Within r²SCAN+rVV10, polar orthorhombic (Pca21) ZrO2 with Ca on 3.12% of the cation sites and compensating vacancies on 1.56% of the O sites ((111) film at +1% biaxial strain, one quasi-random Zr31CaO63 cell, single domain, axis 1 the long one and 3 along the polarization as counted from fluorite) (remark: not checked against measurements) is found to have an elastic constant C11 of 330 GPa, an elastic constant C22 of 367 GPa, an elastic constant C33 of 368 GPa, an elastic constant C23 of 120 GPa, an elastic constant C13 of 100 GPa and an elastic constant C12 of 128 GPa.
cation–anion codoped Pca2₁ ZrO2 (La on 3.12% of cation sites, Cl on 1.56% of anion sites) (stress-free, one quasi-random Zr31LaO63Cl cell, single domain, axis 1 the long one and 3 along the polarization as counted from fluorite) was studied in PBEsol (remark: not checked against measurements), where its elastic constant C11 equals 341 GPa, its elastic constant C22 equals 353 GPa, its elastic constant C33 equals 346 GPa, its elastic constant C23 equals 120 GPa, its elastic constant C13 equals 102 GPa and its elastic constant C12 equals 138 GPa.
Within r²SCAN+rVV10, Si-doped polar orthorhombic (Pca2_1) HfO2 with Si on 6.25% of the cation sites and uncompensated vacancies on 3.12% of the O sites (stress-free, one quasi-random Hf30Si2O62 cell, single domain, axis 1 the long one and 3 along the polarization as counted from fluorite) (remark: not checked against measurements) is found to have an elastic constant C11 of 366 GPa, an elastic constant C22 of 395 GPa, an elastic constant C33 of 378 GPa, an elastic constant C23 of 138 GPa, an elastic constant C13 of 111 GPa and an elastic constant C12 of 149 GPa.
Within PBEsol, wurtzite GaN co-doped with Be on 2.08% of cation sites and O on 2.08% of anion sites (stress-free, one quasi-random Ga47BeN47O cell, single domain) (remark: not checked against measurements) is found to have an elastic constant C11 of 334 GPa, an elastic constant C12 of 123 GPa, an elastic constant C13 of 91 GPa, an elastic constant C33 of 379 GPa and an elastic constant C44 of 90 GPa.